{"compound": "SnBrI₃", "space_group": "P2₁, #4", "system": "under an applied pressure of 1 GPa", "method": "PET-OMAD-S+D3(BJ) (machine-learned potential)", "remark": "without LO-TO splitting", "highest optical phonon frequency at Γ [cm^-1]": 256}
{"compound": "La₂IrRh", "space_group": "Fm3̄m, #225", "method": "rMS-RPBEl", "remark": "doubtful", "average Fermi velocity [10⁵ m/s]": 3.593}